Computed values

compound & system & method & remark & result \\
\hline
the reaction Al(C2H5)2(acac)* → Al(C2H5)2* + acac* on Al/Sc-terminated Al3Sc(111) & acac: acetylacetonate & r²SCAN+rVV10//rev-vdW-DF2 & the same calculation in rev-vdW-DF2 missed its lab check; DFT didn't follow the whole path & activation barrier from the adsorbed reactant 0.50 eV; energy of the transition state relative to the gas-phase reactant -1.07 eV \\
cleavage of hydrogen from surface-bound CH$_2$CHCHCH, with CHCHCHCH and H both staying adsorbed, on C54-TiSi$_2$(111) terminated by silicon & - & rev-vdW-DF2 & this method missed its lab check; the surface itself rearranges & activation barrier from the adsorbed reactant 0.99 eV \\
the reaction CCCC* → 2 C2* on Al/Ni-terminated NiAl(110) & - & RPBE//rev-vdW-DF2 & - & activation barrier from the adsorbed reactant 0.80 eV \\
MoO$_2$Br* → MoOBr* + O* on Mo(110) & - & r²SCAN+rVV10//rev-vdW-DF2 & the same calculation in rev-vdW-DF2 missed its lab check; the saddle has no imaginary mode on a rigid slab; the saddle is mainly another motion than the bond's breaking & activation barrier from the adsorbed reactant 0.33 eV \\